K2H2SSe (space group Pm) by r2SCAN -> ⟨dNN⟩ (K site, 10-fold coordination) 3.266 Å